BeNbTaB [Amm2] was studied in r2SCAN meta-GGA, where its principal EFG component V$_{zz}$ at the Ta site equals -11.0 ×10²¹ V/m², its asymmetry parameter of the electric field gradient at Ta equals 0.17, its abs(C$_Q$) for Ta equals 842 MHz, its highest Ta NQR frequency equals 180 MHz, its principal EFG component V$_{zz}$ at the Nb site equals -3.57 ×10²¹ V/m² and its asymmetry parameter of the electric field gradient at Nb equals 0.07. Zn$_2$Au$_2$Ag [P4/mbm] was studied in r2SCAN meta-GGA, where its principal EFG component V$_{zz}$ at the Ag site equals 6.46 ×10²¹ V/m², its asymmetry parameter of the electric field gradient at Ag equals 0.00, its principal EFG component V$_{zz}$ at the Zn site equals 4.00 ×10²¹ V/m², its asymmetry parameter of the electric field gradient at Zn equals 0.65, its abs(C$_Q$) for Zn equals 11.8 MHz and its highest Zn NQR frequency equals 3.31 MHz. Sn$_4$Fe$_2$Y$_3$ [P-1] was studied in r2SCAN meta-GGA, where its principal EFG component V$_{zz}$ at the Fe site equals 3.72 ×10²¹ V/m² and its asymmetry parameter of the electric field gradient at Fe equals 0.53. Within r2SCAN+U, Pb4Cu(SO4)2(OH)6 [P-1] is found to have a principal EFG component V$_{zz}$ at the Cu site of -14.2 ×10²¹ V/m², an asymmetry parameter of the electric field gradient at Cu of 0.01, an abs(C$_Q$) for Cu of 75.4 MHz, a highest Cu NQR frequency of 37.7 MHz, a principal EFG component V$_{zz}$ at the S site of -0.71 ×10²¹ V/m² and an asymmetry parameter of the electric field gradient at S of 0.85. Within r2SCAN meta-GGA, SnAg$_3$Mg$_3$ [P6$_3$/m] is found to have a principal EFG component V$_{zz}$ at the Mg site of -0.62 ×10²¹ V/m², an asymmetry parameter of the electric field gradient at Mg of 0.85, an abs(C$_Q$) for Mg of 2.97 MHz, a highest Mg NQR frequency of 0.804 MHz, a principal EFG component V$_{zz}$ at the Ag site of -2.35 ×10²¹ V/m² and an asymmetry parameter of the electric field gradient at Ag of 0.62. Within r2SCAN meta-GGA, AgF [P6$_3$/mcm] is found to have a principal EFG component V$_{zz}$ at the Ag site of 6.43 ×10²¹ V/m², an asymmetry parameter of the electric field gradient at Ag of 0.80, a principal EFG component V$_{zz}$ at the F site of 7.94 ×10²¹ V/m² and an asymmetry parameter of the electric field gradient at F of 0.25. Within r2SCAN meta-GGA, Zn$_2$LiNa$_3$H$_8$ [P-3m1] is found to have a principal EFG component V$_{zz}$ at the Li site of -0.031 ×10²¹ V/m², an asymmetry parameter of the electric field gradient at Li of 0.00, an abs(C$_Q$) for Li of 0.030 MHz, a highest Li NQR frequency of 0.015 MHz, a principal EFG component V$_{zz}$ at the Zn site of -4.13 ×10²¹ V/m² and an asymmetry parameter of the electric field gradient at Zn of 0.00. Within r2SCAN meta-GGA, NiCr$_4$Ti$_9$ [P6$_3$/mmc] is found to have a principal EFG component V$_{zz}$ at the Ni site of 8.96 ×10²¹ V/m², an asymmetry parameter of the electric field gradient at Ni of 0.00, an abs(C$_Q$) for Ni of 35.1 MHz and a highest Ni NQR frequency of 17.5 MHz. Mg2Rh4InSn [P4/mmm] was studied in r2SCAN meta-GGA, where its principal EFG component V$_{zz}$ at the Sn site equals 0.28 ×10²¹ V/m² and its asymmetry parameter of the electric field gradient at Sn equals 0.00. Mg$_3$SrCl$_8$ [R-3m] was studied in r2SCAN+rVV10, where its principal EFG component V$_{zz}$ at the Sr site equals -7.13 ×10²¹ V/m², its asymmetry parameter of the electric field gradient at Sr equals 0.00, its abs(C$_Q$) for Sr equals 52.6 MHz, its highest Sr NQR frequency equals 8.76 MHz, its principal EFG component V$_{zz}$ at the Mg site equals 0.30 ×10²¹ V/m² and its asymmetry parameter of the electric field gradient at Mg equals 0.14. MnNbO3F [P21/m] was studied in r2SCAN+U, where its principal EFG component V$_{zz}$ at the Mn site equals -8.11 ×10²¹ V/m², its asymmetry parameter of the electric field gradient at Mn equals 0.68, its abs(C$_Q$) for Mn equals 64.7 MHz, its highest Mn NQR frequency equals 18.1 MHz, its principal EFG component V$_{zz}$ at the Nb site equals 5.95 ×10²¹ V/m² and its asymmetry parameter of the electric field gradient at Nb equals 0.43. PdCaO$_3$ [R-3] was studied in r2SCAN meta-GGA, where its principal EFG component V$_{zz}$ at the Ca site equals 0.111 ×10²¹ V/m², its asymmetry parameter of the electric field gradient at Ca equals 0.00, its abs(C$_Q$) for Ca equals 0.110 MHz, its highest Ca NQR frequency equals 0.024 MHz, its principal EFG component V$_{zz}$ at the O site equals -13.2 ×10²¹ V/m² and its asymmetry parameter of the electric field gradient at O equals 0.54. Within r2SCAN+rVV10, HgKSb [P6$_3$/mmc] is found to have a principal EFG component V$_{zz}$ at the K site of 0.08 ×10²¹ V/m², an asymmetry parameter of the electric field gradient at K of 0.00, an abs(C$_Q$) for K of 0.113 MHz, a highest K NQR frequency of 0.057 MHz, a principal EFG component V$_{zz}$ at the Sb site of -34.6 ×10²¹ V/m² and an asymmetry parameter of the electric field gradient at Sb of 0.00. Cs2PbNb6Cl18 [R-3] was studied in r2SCAN+rVV10, where its principal EFG component V$_{zz}$ at the Cs site equals 3.13 ×10²¹ V/m², its asymmetry parameter of the electric field gradient at Cs equals 0.00, its abs(C$_Q$) for Cs equals 0.260 MHz, its highest Cs NQR frequency equals 0.056 MHz, its principal EFG component V$_{zz}$ at the Pb site equals -1.40 ×10²¹ V/m² and its asymmetry parameter of the electric field gradient at Pb equals 0.00. Within r2SCAN meta-GGA, SnFe$_3$Mg$_2$ [R-3m] is found to have a principal EFG component V$_{zz}$ at the Sn site of -17.4 ×10²¹ V/m² and an asymmetry parameter of the electric field gradient at Sn of 0.00. Within r2SCAN meta-GGA, Rh$_4$ZrMg$_2$Ge [P4/mmm] is found to have a principal EFG component V$_{zz}$ at the Zr site of 1.74 ×10²¹ V/m², an asymmetry parameter of the electric field gradient at Zr of 0.00, an abs(C$_Q$) for Zr of 7.39 MHz, a highest Zr NQR frequency of 2.22 MHz, a principal EFG component V$_{zz}$ at the Rh site of -2.99 ×10²¹ V/m² and an asymmetry parameter of the electric field gradient at Rh of 0.91. AuYS$_2$ [Pnma] was studied in r2SCAN meta-GGA, where its principal EFG component V$_{zz}$ at the Y site equals 1.64 ×10²¹ V/m² and its asymmetry parameter of the electric field gradient at Y equals 0.22. SnRhLa [C2/m] was studied in r2SCAN meta-GGA, where its principal EFG component V$_{zz}$ at the La site equals 4.59 ×10²¹ V/m², its asymmetry parameter of the electric field gradient at La equals 1, its abs(C$_Q$) for La equals 22.9 MHz, its highest La NQR frequency equals 4.37 MHz, its principal EFG component V$_{zz}$ at the Rh site equals 20.0 ×10²¹ V/m² and its asymmetry parameter of the electric field gradient at Rh equals 0.24. Within r2SCAN meta-GGA, Mo$_2$V$_4$Ge$_3$C$_3$ [C2/c] is found to have a principal EFG component V$_{zz}$ at the Mo site of 1.56 ×10²¹ V/m², an asymmetry parameter of the electric field gradient at Mo of 0.66, an abs(C$_Q$) for Mo of 0.829 MHz and a highest Mo NQR frequency of 0.232 MHz. Within r2SCAN meta-GGA, Sc$_4$CON$_2$ [I4/mmm] is found to have a principal EFG component V$_{zz}$ at the C site of -0.60 ×10²¹ V/m², an asymmetry parameter of the electric field gradient at C of 0.00, a principal EFG component V$_{zz}$ at the O site of 0.40 ×10²¹ V/m², an asymmetry parameter of the electric field gradient at O of 0.00, an abs(C$_Q$) for O of 0.246 MHz and a highest O NQR frequency of 0.074 MHz. SnGaO$_2$Cl [P2$_1$/m] was studied in r2SCAN+rVV10, where its principal EFG component V$_{zz}$ at the Cl site equals 17.3 ×10²¹ V/m², its asymmetry parameter of the electric field gradient at Cl equals 0.15, its abs(C$_Q$) for Cl equals 34.2 MHz and its highest Cl NQR frequency equals 17.2 MHz. Within r2SCAN meta-GGA, CaP$_5$ [P2$_1$/m] is found to have a principal EFG component V$_{zz}$ at the Ca site of -2.76 ×10²¹ V/m², an asymmetry parameter of the electric field gradient at Ca of 0.07, an abs(C$_Q$) for Ca of 2.72 MHz and a highest Ca NQR frequency of 0.583 MHz. SrSbO$_2$F [P2$_1$/m] was studied in r2SCAN meta-GGA, where its principal EFG component V$_{zz}$ at the Sr site equals 7.48 ×10²¹ V/m², its asymmetry parameter of the electric field gradient at Sr equals 0.24, its abs(C$_Q$) for Sr equals 55.2 MHz, its highest Sr NQR frequency equals 9.16 MHz, its principal EFG component V$_{zz}$ at the Sb site equals -40.7 ×10²¹ V/m² and its asymmetry parameter of the electric field gradient at Sb equals 0.48. Within r2SCAN+rVV10, CuTlTeSe$_3$ [Cmcm] is found to have a principal EFG component V$_{zz}$ at the Tl site of 8.97 ×10²¹ V/m², an asymmetry parameter of the electric field gradient at Tl of 0.74, a principal EFG component V$_{zz}$ at the Cu site of 0.80 ×10²¹ V/m², an asymmetry parameter of the electric field gradient at Cu of 0.94, an abs(C$_Q$) for Cu of 4.26 MHz and a highest Cu NQR frequency of 2.43 MHz. CoTiSi [Pnma] was studied in r2SCAN meta-GGA, where its principal EFG component V$_{zz}$ at the Ti site equals -2.10 ×10²¹ V/m², its asymmetry parameter of the electric field gradient at Ti equals 0.43, its abs(C$_Q$) for Ti equals 12.5 MHz, its highest Ti NQR frequency equals 2.64 MHz, its principal EFG component V$_{zz}$ at the Co site equals 2.62 ×10²¹ V/m² and its asymmetry parameter of the electric field gradient at Co equals 0.81. Cr3CoN [Cmcm] was studied in r2SCAN meta-GGA, where its principal EFG component V$_{zz}$ at the Co site equals -4.47 ×10²¹ V/m², its asymmetry parameter of the electric field gradient at Co equals 0.69, its abs(C$_Q$) for Co equals 45.4 MHz, its highest Co NQR frequency equals 9.22 MHz, its principal EFG component V$_{zz}$ at the N site equals -0.49 ×10²¹ V/m² and its asymmetry parameter of the electric field gradient at N equals 0.50. BaLaCuO3 [Cmcm] was studied in r2SCAN meta-GGA, where its principal EFG component V$_{zz}$ at the Ba site equals -2.04 ×10²¹ V/m², its asymmetry parameter of the electric field gradient at Ba equals 0.08, its abs(C$_Q$) for Ba equals 11.6 MHz, its highest Ba NQR frequency equals 5.82 MHz, its principal EFG component V$_{zz}$ at the La site equals 20.9 ×10²¹ V/m² and its asymmetry parameter of the electric field gradient at La equals 0.70. AgAsSeO$_6$ [P312] was studied in r2SCAN meta-GGA, where its principal EFG component V$_{zz}$ at the Ag site equals -5.34 ×10²¹ V/m², its asymmetry parameter of the electric field gradient at Ag equals 0.00, its principal EFG component V$_{zz}$ at the As site equals 1.83 ×10²¹ V/m², its asymmetry parameter of the electric field gradient at As equals 0.00, its abs(C$_Q$) for As equals 13.7 MHz and its highest As NQR frequency equals 6.87 MHz. Within r2SCAN meta-GGA, Ca3Ni2Ge3 [Cmcm] is found to have a principal EFG component V$_{zz}$ at the Ni site of 1.90 ×10²¹ V/m², an asymmetry parameter of the electric field gradient at Ni of 0.35, an abs(C$_Q$) for Ni of 7.46 MHz and a highest Ni NQR frequency of 3.80 MHz. Within r2SCAN meta-GGA, U2PN2 [P-3m1] is found to have a principal EFG component V$_{zz}$ at the P site of 1.01 ×10²¹ V/m², an asymmetry parameter of the electric field gradient at P of 0.00, a principal EFG component V$_{zz}$ at the N site of -0.32 ×10²¹ V/m², an asymmetry parameter of the electric field gradient at N of 0.00, an abs(C$_Q$) for N of 0.159 MHz and a highest N NQR frequency of 0.119 MHz. TiCr$_2$Na$_2$S$_6$ [C2/m] was studied in r2SCAN meta-GGA, where its principal EFG component V$_{zz}$ at the Na site equals -0.50 ×10²¹ V/m², its asymmetry parameter of the electric field gradient at Na equals 0.00, its abs(C$_Q$) for Na equals 1.26 MHz, its highest Na NQR frequency equals 0.631 MHz, its principal EFG component V$_{zz}$ at the Cr site equals -0.85 ×10²¹ V/m² and its asymmetry parameter of the electric field gradient at Cr equals 0.23. Within r2SCAN meta-GGA, Zn$_3$CuCa$_3$ [C2/m] is found to have a principal EFG component V$_{zz}$ at the Cu site of 1.08 ×10²¹ V/m², an asymmetry parameter of the electric field gradient at Cu of 0.71, an abs(C$_Q$) for Cu of 5.73 MHz and a highest Cu NQR frequency of 3.09 MHz.